Task: estimate the r²SCAN+rVV10 result for InAsS (space group P21/m).
Answer: total magnetic moment per atom 0.00 μB/atom

Q: What does r²SCAN, quasi-harmonic to first order give for Zr2ReIn (space group P4/mmm)?
A: The r²SCAN orientation-averaged coefficient of linear thermal expansion at room temperature is 8.7 ppm/K, the thermodynamic Gruneisen parameter γth at room temperature from the r2SCAN meta-GGA is 1.69, the thermal pressure coefficient αK_T at room temperature calculated with r²SCAN is 3.37 MPa/K, the r2SCAN a-axis CTE at room temperature is 2.3 ppm/K, the linear thermal expansion coefficient along the b axis at room temperature (r2SCAN) is 2.3 ppm/K and the αc (300 K, r²SCAN) is 21.6 ppm/K.

Task: estimate the r2SCAN meta-GGA result for NdPtAl3 (space group I4mm).
Answer: shear elastic modulus 50 GPa and Young's modulus of elasticity 130 GPa

Task: estimate the r²SCAN+U result for BaV4O9 (space group P2/c).
Answer: total magnetic moment per atom 0.00 μB/atom

Task: estimate the HSE06 hybrid DFT result for HgZn2Se2S (space group Cmc21).
Answer: computed E_gap 1.72 eV

Q: What does the study of doping limits (r²SCAN+rVV10, against HSE06's band edges) give for CdPSe2S (space group C2/m)?
A: The upper limit of the Fermi level under n-type doping, measured down from the CBM is 0.72 eV and the VBM-referenced Fermi energy at the hole-doping limit is -0.06 eV.

Q: What does r2SCAN meta-GGA give for Pd3Se4 (space group Cmcm)?
A: The formation energy from the elements is -0.31 eV/atom.

Task: estimate the r2SCAN meta-GGA result for Hf4BN3 (space group R-3m).
Answer: total magnetic moment per atom 0.00 μB/atom